r2SCAN run on interstitial N at the (113) TB in C54-type TiSi2, most stable interstitial site, one solute atom per 0.72 nm², with a the shortest axis and c the longest (remark: not checked against measurements) finished: segregation energy relative to an interstitial site in bulk TiSi2 (negative = favourable) = -1.83 eV